When rhombohedral Nb3SeS5 (R3, rhombohedral) is calculated with rev-vdW-DF2 (remark: doubtful: it includes the strain energy of another functional's geometry), the formation energy is -1.1 eV atom⁻¹.

We ran r2SCAN-L on cubic La3CoSb (Pm-3m, cubic) and found that its formation energy is -0.6 eV atom⁻¹.

When orthorhombic Rh5Ge3 (Cmmm, orthorhombic) is calculated with PET-OMat-S (machine-learned potential) (remark: without LO-TO splitting), the top zone-centre optical mode is 287 1/cm.

When tetragonal YV2Ga2 (I4/mmm, tetragonal) is calculated with HISS, the theoretical band gap is 0.0 eV.

We ran r2SCAN meta-GGA on CrWSb4 (I422) and found that its mass density is 9.495 g cm⁻³, its average nearest-neighbor distance is 2.885 angstrom, its average nearest-neighbor distance around Cr (CN = 10) is 2.889 angstrom and its average nearest-neighbor distance around W (CN = 10) is 2.889 angstrom.

We ran DD-RSH-CAM+SOC on karrooite (MgTi2O5) (Cmcm) and found that its theoretical minimum vertical band gap is 6.033 eV. Measurements on MgTi2O5 (Cmcm) find a band gap of 3.4 eV (pseudobrookite).

When Mo2Sn3Pb (Fmm2) is calculated with r2SCAN meta-GGA (remark: without LO-TO splitting), the top zone-centre optical mode is 212 1/cm.

We ran DFT (PBEsol) on YSc2InN4 (R3m) and found that its static dielectric constant κ is 50.